Simulation summary

| compound | symmetry | case | theory | remark | substitution energy E_sub [eV] |
|---|---|---|---|---|---|
| LaBC | I4mm | Ba on the La site, site fraction 1/8 | DFT-PBEsol | - | 1.98 |
| Zr8C3N5 | Cm | Si substituting for C (site 2 of 3), 1 in 9 | PW91 | doubtful: it includes the strain energy of another functional's geometry | 3.37 |
| SnSe2 | I41/amd | Al on the Sn site, site fraction 1/8 | DFT-PBE | - | -0.37 |
| Zr4MoC5 | R-3m | W on the Zr site (site 1 of 2), site fraction 1/12 | DFT-PBE | - | 2.03 |
| TiMo3Se3Te5 | P3m1 | Br substituting for Se (site 3 of 3), 1 in 9 | DFT (LDA) | - | 0.40 |
| Pt3CuAl4 | R3 | Cd on the Cu site, site fraction 1/4 | PET-MAD-S 1.6 (machine-learned potential) | - | 1.14 |
| NiCu2 | Fm-3m | Pt substituting for Ni, 1 in 8 | DFT (r2SCAN) | - | -0.58 |
| SnSi5Ge6 | P3m1 | In on the Sn site, site fraction 1/4 | r2SCAN+rVV10 | doubtful: it includes the strain energy of another functional's geometry | -0.08 |
| K2BiNbO6 | Fm-3m | W on the Bi site, site fraction 1/4 | RPBE | doubtful: it includes the strain energy of another functional's geometry | -8.45 |
| YNbB4 | Pmmm | Ta on the Nb site, site fraction 1/4 | MACE-MPA-0 (machine-learned potential) | - | -0.08 |
| In2Al3As4Sb | Cm | Te substituting for As (site 4 of 4), 1 in 12 | r2SCAN+rVV10 | doubtful: it includes the strain energy of another functional's geometry | 1.06 |
| B1 TiC | - | Ta on the Ti site, site fraction 1/16 | PET-OMat-S (machine-learned potential) | - | -0.17 |
| Pb3ZrTi2O9 | Cm | F on the O site (site 3 of 6), site fraction 1/18 | SevenNet-l3i5 (machine-learned potential) | - | -0.73 |
| bcc Nb | - | vanadium at a substitutional site, site fraction 1/32 | DFT-PBE | - | 0.21 |
| GeSi5N8 | Pm | O on the N site (site 6 of 8), site fraction 1/24 | DFT-PBEsol | doubtful | 0.96 |
| ZrNb2CN2 | C2/m | Hf on the Zr site, site fraction 1/5 | DFT (r2SCAN) | - | -0.14 |
| MgZnO2 | P3m1 | Br on the O site (site 6 of 6), site fraction 1/18 | DFT (r2SCAN) | doubtful: it includes the strain energy of another functional's geometry | 3.75 |
| boron subarsenide (B6As) | - | Ge on the B site (next to 6 B), site fraction 1/24 | MACE-MPA-0 (machine-learned potential) | - | 2.00 |
| face-centered cubic Cu | - | Al at a substitutional site, site fraction 1/27 | PET-MAD-S 1.6 (machine-learned potential) | - | -0.66 |
| SnSi3Ge4 | Cm | B on the Si site (site 1 of 3), site fraction 1/12 | DFT (r2SCAN) | - | 0.79 |
| GeSi15 | P3m1 | Mg on the Si site (site 1 of 15), site fraction 1/45 | DFT-PBEsol | - | 2.21 |
| c-BN | - | Si on the B site, site fraction 1/27 | DFT-PBE | - | 5.09 |
| LiBr | I4/mmm | Se substituting for Br, under +2% of biaxial strain in the (001) plane, 1 in 16 | DFT-PBE | - | 2.74 |
| PNbS4 | I-4 | Mo substituting for Nb, 1 in 8 | DFT-PBE | - | 1.26 |